Calculated properties

monoclinic Fe2 Ni3 Pd4 (space group C2/m) by DFT-r2SCAN => nearest neighbours (Fe–Ni) 2.47 Å, nearest neighbours (Fe–Pd) 2.56 Å, nearest neighbours (Ni–Pd) 2.56 Å
trigonal Cu1 F1 I1 K1 (space group P3m1) by r2SCAN+rVV10 => nearest neighbours (Cu–F) 2.01 Å, nearest neighbours (K–F) 2.53 Å, nearest neighbours (Cu–I) 2.59 Å
trigonal Br3 Ce2 H2 I1 (space group P3m1) by r2SCAN+rVV10 shifted to the HSE06 gap => refractive index at long wavelengths 1.91, electronic permittivity 3.66, refractive index at 589 nm 1.94, birefringence at long wavelengths 0.048, birefringence at 589 nm 0.053, Abbe number 44
orthorhombic Al1 Rh1 Y1 (space group Pnma) by DFT-r2SCAN => electrons per atom (filled shells, Y 4d) 2.0, band centre from the Fermi level (filled shells, Y 4d) -2.51 eV, electrons per atom (filled shells, Rh 4d) 8.5, band centre from the Fermi level (filled shells, Rh 4d) -2.65 eV, electrons per atom (filled shells, Al 3p) 2.2, band centre from the Fermi level (filled shells, Al 3p) -2.84 eV
orthorhombic Mn1 O8 Pa2 Pb1 (space group Cmmm) by DFT-r2SCAN => energy above hull 208 meV/atom, cohesive energy 6.24 eV/atom, density 8.05 g/cm³, formation energy with spin-orbit coupling -2.774 eV/atom
monoclinic Ca7 Cu1 O12 Pt2 (space group C2) by DFT-r2SCAN => magnetisation 0.042 T
NbCrB2 (space group Amm2) by DFT-r2SCAN => volume 9.9 Å³/atom
La3Fe2P2N3 (space group I4/mmm) by DFT-r2SCAN (remark: metallic, and in good metals electrons carry most of the heat) => bulk over shear modulus 1.64, longitudinal sound speed 6.46 km/s, transverse sound speed 3.74 km/s, mean sound speed 4.15 km/s, Debye temperature 497 K, minimum lattice thermal conductivity 1.3 W/(m K)
orthorhombic Hf1 Sc1 Ti1 (space group Cmcm) by DFT-r2SCAN => states at the Fermi level per eV per atom of its element (Sc 3d) 0.88, states at the Fermi level per eV per atom of its element (Hf 5d) 0.68, states at the Fermi level per eV per atom of its element (Ti 3d) 0.76
hexagonal Na1 Pd3 Sn2 (space group P6mm) by DFT-r2SCAN => mean Bader basin volume (Na) 10.0 Å³, mean Bader basin volume (Pd) 22.2 Å³, mean Bader basin volume (Sn) 22.9 Å³
orthorhombic In3 Mg5 (space group Fmmm) by DFT-r2SCAN => states at the Fermi level 0.35 per eV per atom
rhombohedral Ir1 Pd2 Sc4 (space group R-3m) by DFT-r2SCAN => volume 19.4 Å³/atom